DFT (r2SCAN) predicts that tetragonal CoMg2H5 has an rms atomic displacement of magnesium per Cartesian direction at 298 K of 0.093 angstrom, an rms atomic displacement of cobalt per Cartesian direction at 298 K of 0.068 angstrom and an rms atomic displacement of hydrogen per Cartesian direction at 298 K of 0.160 angstrom.
DFT (r2SCAN) predicts that tetragonal Ru2CaAs2 (I4/mmm) has an rms atomic displacement of calcium per Cartesian direction at 298 K of 0.100 angstrom, an rms atomic displacement of ruthenium per Cartesian direction at 298 K of 0.072 angstrom and an rms atomic displacement of arsenic per Cartesian direction at 298 K of 0.073 angstrom.
DFT (r2SCAN) predicts that trigonal Ti3O (P-31c) has an rms atomic displacement of titanium per Cartesian direction at 298 K of 0.064 angstrom and an rms atomic displacement of oxygen per Cartesian direction at 298 K of 0.067 angstrom.
r²SCAN+rVV10 predicts that monoclinic Sr3Ge2P4 (P2_1/c) has an rms atomic displacement of strontium per Cartesian direction at 298 K of 0.097 angstrom, an rms atomic displacement of germanium per Cartesian direction at 298 K of 0.083 angstrom and an rms atomic displacement of phosphorus per Cartesian direction at 298 K of 0.090 angstrom.
DFT (r2SCAN) predicts that tetragonal Pd2TbGe2 (I4/mmm) has an rms atomic displacement of terbium per Cartesian direction at 298 K of 0.091 angstrom, an rms atomic displacement of palladium per Cartesian direction at 298 K of 0.099 angstrom and an rms atomic displacement of germanium per Cartesian direction at 298 K of 0.091 angstrom.
r²SCAN+U predicts that perovskite VDyO3 has an rms atomic displacement of dysprosium per Cartesian direction at 298 K of 0.064 angstrom, an rms atomic displacement of vanadium per Cartesian direction at 298 K of 0.056 angstrom and an rms atomic displacement of oxygen per Cartesian direction at 298 K of 0.072 angstrom.
DFT (r2SCAN) predicts that MgTiNi2Sb2 (I-42d) has an rms atomic displacement of magnesium per Cartesian direction at 298 K of 0.085 angstrom, an rms atomic displacement of titanium per Cartesian direction at 298 K of 0.068 angstrom, an rms atomic displacement of nickel per Cartesian direction at 298 K of 0.071 angstrom and an rms atomic displacement of antimony per Cartesian direction at 298 K of 0.065 angstrom.
DFT (r2SCAN) gives orthorhombic NiSi2 (Cmce) an rms atomic displacement of nickel per Cartesian direction at 298 K of 0.068 angstrom and an rms atomic displacement of silicon per Cartesian direction at 298 K of 0.071 angstrom.
DFT (r2SCAN) predicts that monoclinic Li6GdB3O9 (P2_1/c) has an rms atomic displacement of lithium per Cartesian direction at 298 K of 0.120 angstrom, an rms atomic displacement of gadolinium per Cartesian direction at 298 K of 0.070 angstrom, an rms atomic displacement of boron per Cartesian direction at 298 K of 0.081 angstrom and an rms atomic displacement of oxygen per Cartesian direction at 298 K of 0.097 angstrom.
DFT (r2SCAN) gives tetragonal Mn2YSi2 (I4/mmm) an rms atomic displacement of yttrium per Cartesian direction at 298 K of 0.067 angstrom, an rms atomic displacement of manganese per Cartesian direction at 298 K of 0.064 angstrom and an rms atomic displacement of silicon per Cartesian direction at 298 K of 0.068 angstrom.
DFT (r2SCAN) predicts that tetragonal ZnBa2Se2F2 (P-4m2) has an rms atomic displacement of barium per Cartesian direction at 298 K of 0.097 angstrom, an rms atomic displacement of zinc per Cartesian direction at 298 K of 0.108 angstrom, an rms atomic displacement of selenium per Cartesian direction at 298 K of 0.101 angstrom and an rms atomic displacement of fluorine per Cartesian direction at 298 K of 0.111 angstrom.
r²SCAN+rVV10 gives monoclinic BaP3 (C2/m) an rms atomic displacement of barium per Cartesian direction at 298 K of 0.104 angstrom and an rms atomic displacement of phosphorus per Cartesian direction at 298 K of 0.101 angstrom.
DFT (r2SCAN) predicts that monoclinic SnRhCa2O6 (P2_1/c) has an rms atomic displacement of calcium per Cartesian direction at 298 K of 0.080 angstrom, an rms atomic displacement of rhodium per Cartesian direction at 298 K of 0.051 angstrom, an rms atomic displacement of tin per Cartesian direction at 298 K of 0.056 angstrom and an rms atomic displacement of oxygen per Cartesian direction at 298 K of 0.080 angstrom.
DFT (r2SCAN) predicts that orthorhombic Mg2Ba2B2TeO10 (Cmce) has an rms atomic displacement of barium per Cartesian direction at 298 K of 0.082 angstrom, an rms atomic displacement of magnesium per Cartesian direction at 298 K of 0.082 angstrom, an rms atomic displacement of boron per Cartesian direction at 298 K of 0.073 angstrom, an rms atomic displacement of tellurium per Cartesian direction at 298 K of 0.062 angstrom and an rms atomic displacement of oxygen per Cartesian direction at 298 K of 0.092 angstrom.
DFT (r2SCAN) predicts that Rb3VO(CO3)(O2)2 (Cm) has an rms atomic displacement of rubidium per Cartesian direction at 298 K of 0.151 angstrom, an rms atomic displacement of vanadium per Cartesian direction at 298 K of 0.118 angstrom, an rms atomic displacement of carbon per Cartesian direction at 298 K of 0.124 angstrom and an rms atomic displacement of oxygen per Cartesian direction at 298 K of 0.148 angstrom.
r²SCAN+rVV10 gives orthorhombic SnS (P2_12_12_1) an rms atomic displacement of tin per Cartesian direction at 298 K of 0.134 angstrom and an rms atomic displacement of sulfur per Cartesian direction at 298 K of 0.128 angstrom.
DFT (r2SCAN) predicts that orthorhombic Au4CdK2S4 (Ibam) has an rms atomic displacement of potassium per Cartesian direction at 298 K of 0.174 angstrom, an rms atomic displacement of cadmium per Cartesian direction at 298 K of 0.160 angstrom, an rms atomic displacement of gold per Cartesian direction at 298 K of 0.161 angstrom and an rms atomic displacement of sulfur per Cartesian direction at 298 K of 0.156 angstrom.
DFT (r2SCAN) gives rhombohedral KPO2NH (R-3) an rms atomic displacement of potassium per Cartesian direction at 298 K of 0.130 angstrom, an rms atomic displacement of phosphorus per Cartesian direction at 298 K of 0.096 angstrom, an rms atomic displacement of oxygen per Cartesian direction at 298 K of 0.126 angstrom, an rms atomic displacement of nitrogen per Cartesian direction at 298 K of 0.102 angstrom and an rms atomic displacement of hydrogen per Cartesian direction at 298 K of 0.152 angstrom.
DFT (r2SCAN) predicts that rhombohedral Cu2O3 (R-3c) has an rms atomic displacement of copper per Cartesian direction at 298 K of 0.057 angstrom and an rms atomic displacement of oxygen per Cartesian direction at 298 K of 0.069 angstrom.
DFT (r2SCAN) gives Ti3Rh5 (Pbam) an rms atomic displacement of titanium per Cartesian direction at 298 K of 0.072 angstrom and an rms atomic displacement of rhodium per Cartesian direction at 298 K of 0.070 angstrom.
DFT (r2SCAN) predicts that monoclinic ZnSeO3 (P2_1/c) has an rms atomic displacement of zinc per Cartesian direction at 298 K of 0.106 angstrom, an rms atomic displacement of selenium per Cartesian direction at 298 K of 0.099 angstrom and an rms atomic displacement of oxygen per Cartesian direction at 298 K of 0.120 angstrom.
r²SCAN+U predicts that rhombohedral Mn2Sr3O6 (R-3c) has an rms atomic displacement of strontium per Cartesian direction at 298 K of 0.072 angstrom, an rms atomic displacement of manganese per Cartesian direction at 298 K of 0.067 angstrom and an rms atomic displacement of oxygen per Cartesian direction at 298 K of 0.079 angstrom.
r²SCAN+U predicts that MgIn2VO6 (P1) has an rms atomic displacement of magnesium per Cartesian direction at 298 K of 0.074 angstrom, an rms atomic displacement of indium per Cartesian direction at 298 K of 0.067 angstrom, an rms atomic displacement of vanadium per Cartesian direction at 298 K of 0.063 angstrom and an rms atomic displacement of oxygen per Cartesian direction at 298 K of 0.075 angstrom.
DFT (r2SCAN) gives GaAlP2 (I-42d) an rms atomic displacement of gallium per Cartesian direction at 298 K of 0.084 angstrom, an rms atomic displacement of aluminum per Cartesian direction at 298 K of 0.083 angstrom and an rms atomic displacement of phosphorus per Cartesian direction at 298 K of 0.079 angstrom.
r²SCAN+U gives monoclinic W2CrLiO8 (C2/c) an rms atomic displacement of lithium per Cartesian direction at 298 K of 0.134 angstrom, an rms atomic displacement of chromium per Cartesian direction at 298 K of 0.059 angstrom, an rms atomic displacement of tungsten per Cartesian direction at 298 K of 0.058 angstrom and an rms atomic displacement of oxygen per Cartesian direction at 298 K of 0.075 angstrom.
r²SCAN+U gives KCrV2O7 (P2/c) an rms atomic displacement of potassium per Cartesian direction at 298 K of 0.136 angstrom, an rms atomic displacement of chromium per Cartesian direction at 298 K of 0.067 angstrom, an rms atomic displacement of vanadium per Cartesian direction at 298 K of 0.070 angstrom and an rms atomic displacement of oxygen per Cartesian direction at 298 K of 0.088 angstrom.
DFT (r2SCAN) predicts that cubic Ni7Si (Fm-3m) has an rms atomic displacement of nickel per Cartesian direction at 298 K of 0.065 angstrom and an rms atomic displacement of silicon per Cartesian direction at 298 K of 0.073 angstrom.
DFT (r2SCAN) predicts that rhombohedral PtPdF6 (R-3) has an rms atomic displacement of palladium per Cartesian direction at 298 K of 0.093 angstrom, an rms atomic displacement of platinum per Cartesian direction at 298 K of 0.085 angstrom and an rms atomic displacement of fluorine per Cartesian direction at 298 K of 0.121 angstrom.
DFT (r2SCAN) predicts that hexagonal PdIrMg4Si2 (P-6m2) has an rms atomic displacement of magnesium per Cartesian direction at 298 K of 0.092 angstrom, an rms atomic displacement of iridium per Cartesian direction at 298 K of 0.062 angstrom, an rms atomic displacement of palladium per Cartesian direction at 298 K of 0.074 angstrom and an rms atomic displacement of silicon per Cartesian direction at 298 K of 0.081 angstrom.
r²SCAN+U predicts that Ba3CoScO6 (R-3c) has an rms atomic displacement of barium per Cartesian direction at 298 K of 0.076 angstrom, an rms atomic displacement of cobalt per Cartesian direction at 298 K of 0.060 angstrom, an rms atomic displacement of scandium per Cartesian direction at 298 K of 0.064 angstrom and an rms atomic displacement of oxygen per Cartesian direction at 298 K of 0.080 angstrom.
r²SCAN+U gives rhombohedral V3CrZn2O8 (R-3) an rms atomic displacement of zinc per Cartesian direction at 298 K of 0.072 angstrom, an rms atomic displacement of chromium per Cartesian direction at 298 K of 0.059 angstrom, an rms atomic displacement of vanadium per Cartesian direction at 298 K of 0.062 angstrom and an rms atomic displacement of oxygen per Cartesian direction at 298 K of 0.069 angstrom.
r²SCAN+rVV10 gives orthorhombic InCuBaSe3 (Cmcm) an rms atomic displacement of barium per Cartesian direction at 298 K of 0.116 angstrom, an rms atomic displacement of copper per Cartesian direction at 298 K of 0.131 angstrom, an rms atomic displacement of indium per Cartesian direction at 298 K of 0.113 angstrom and an rms atomic displacement of selenium per Cartesian direction at 298 K of 0.108 angstrom.